First-principles data

Co2As2O5 (C2/c) by r2SCAN+U → density 4.84 g/cc, energy relative to competing phases 148 meV/atom
NaCu2O2 (Pnma) by r2SCAN meta-GGA → density 5.13 g/cc, energy relative to competing phases -34 meV/atom, cohesive energy 3.91 eV/atom
rutile-type RuO2 by r2SCAN meta-GGA → density 7.03 g/cc, cohesive energy 5.19 eV/atom, N(EF) 0.38 per eV per atom; vs experiment: density 6970 kg/m³ (tetragonal, 298 K), cohesive energy 5.02 eV per atom (heats of formation)
CaTiO3 (R-3), non-spin-polarized by r2SCAN meta-GGA → density 3.73 g/cc, cohesive energy 6.46 eV/atom; vs experiment: CaTiO3 (orthorhombic phase II, Pnma): density 4.1 g/cm³ (298 K)
Fe2Pt (I41/amd) by r2SCAN meta-GGA → density 12.69 g/cc, energy relative to competing phases 34 meV/atom, cohesive energy 5.22 eV/atom, N(EF) 0.64 per eV per atom
Mn2Co3Al (P-3m1) by r2SCAN meta-GGA → density 7.63 g/cc, energy relative to competing phases 38 meV/atom, cohesive energy 4.31 eV/atom, N(EF) 0.82 per eV per atom
Cs3Te22 (I4/m) by r2SCAN meta-GGA → density 5.44 g/cc, energy relative to competing phases 17 meV/atom, cohesive energy 2.36 eV/atom, N(EF) 0.23 per eV per atom
scheelite-type SrMoO4 by r2SCAN+U → density 4.69 g/cc, energy relative to competing phases -251 meV/atom; vs experiment: density 4.662 g/cm³ (scheelite)
FeSb2O6 (P42/mnm) by r2SCAN meta-GGA → density 6.36 g/cc, energy relative to competing phases 16 meV/atom, cohesive energy 4.53 eV/atom, N(EF) 0.18 per eV per atom
Ni2N (P4/mmm) by r2SCAN meta-GGA → density 7.79 g/cc, energy relative to competing phases 95 meV/atom, cohesive energy 4.61 eV/atom, N(EF) 0.66 per eV per atom
BaAg2As2 (I4/mmm) by r2SCAN meta-GGA → density 7.09 g/cc, energy relative to competing phases 16 meV/atom, cohesive energy 3.28 eV/atom, N(EF) 0.31 per eV per atom
ilmenite-type CuVO3 (R-3) by r2SCAN meta-GGA → density 5.47 g/cc, energy relative to competing phases -4 meV/atom, cohesive energy 5.33 eV/atom
MgTi4Fe3Co2 (R-3m), no spin by r2SCAN meta-GGA → density 6.54 g/cc, cohesive energy 4.56 eV/atom, N(EF) 0.28 per eV per atom
PbZrO4 (P2/c) by r2SCAN meta-GGA → density 7.62 g/cc, energy relative to competing phases 35 meV/atom, cohesive energy 5.60 eV/atom
Ca2Al7 (C2/m) by r2SCAN meta-GGA → density 2.45 g/cc, energy relative to competing phases 63 meV/atom, cohesive energy 3.44 eV/atom, N(EF) 0.43 per eV per atom
SrICl (Pnma) by r2SCAN+rVV10 → density 3.90 g/cc, energy relative to competing phases 72 meV/atom, cohesive energy 3.97 eV/atom; vs experiment: SrICl (phase not stated): density 4.1 g/cm³ (Eu2+-doped)
La12Co6Cu (Im-3) by r2SCAN meta-GGA → density 6.70 g/cc, energy relative to competing phases 92 meV/atom, cohesive energy 4.16 eV/atom, N(EF) 0.90 per eV per atom
ZnInPSe (R3m) by r2SCAN+rVV10 → density 4.99 g/cc, energy relative to competing phases 20 meV/atom, cohesive energy 3.22 eV/atom
MnNi4Al3 (R-3m) by r2SCAN meta-GGA → density 6.49 g/cc, energy relative to competing phases 10 meV/atom, cohesive energy 4.66 eV/atom, N(EF) 0.55 per eV per atom
matlockite-type GdOCl by r2SCAN+rVV10 → density 6.73 g/cc, energy relative to competing phases -174 meV/atom, cohesive energy 6.28 eV/atom
NaBeAsO4 (I-4) by r2SCAN+rVV10 → density 3.42 g/cc, energy relative to competing phases -47 meV/atom, cohesive energy 4.90 eV/atom
MgV3O8 (P1) by r2SCAN meta-GGA → density 3.68 g/cc, energy relative to competing phases 57 meV/atom, cohesive energy 5.81 eV/atom; vs experiment: MgV3O8 (orthorhombic): density 3.42 g/cm³ (calculated from X-ray cell)
CoAsP (P21/c) by r2SCAN meta-GGA → density 6.46 g/cc, energy relative to competing phases -1 meV/atom, cohesive energy 4.07 eV/atom
SrMoO3 (Imma) by r2SCAN meta-GGA → density 6.09 g/cc, energy relative to competing phases -8 meV/atom, cohesive energy 5.83 eV/atom, N(EF) 0.30 per eV per atom; vs experiment: SrMoO3 (perovskite, Pm-3m): density 6.12 g/cm³ (from unit-cell volume)